DFT results

## Na₃H₂I, (100) slab, film thickness ~9 Å, plane indexed on the ordered lattice, K replacing the outermost Na atoms
hybrid DFT (HSE06) results
calculated lowest direct band-gap energy E_dir: 3.913 eV

## Fe₂Zn₂OTe₃ (space group No. 17), neutral O-site vacancy (VO), supercell of 32 atoms
DFT (PBEsol) results
DOS within ~0.4 eV of EF: 0.758 states/eV per atom
M_tot per cell: 0.004 μB
largest local spin magnetic moment μ_spin: 2.593 μB

## Pt₂AgZn₂ intermetallic, (100) slab, ~7 Å thick, indexed on the ordered crystal's axes
hybrid DFT (HSE06) results
calculated energy band gap: 0.0 eV

## hafnium niobium nickel silicide (HfNbNiSi₂) (space group No. 12), Co on the Ni site (CoNi), 1 out of 6
DFT (PBEsol) results
DOS within ~0.4 eV of EF: 0.540 states/eV per atom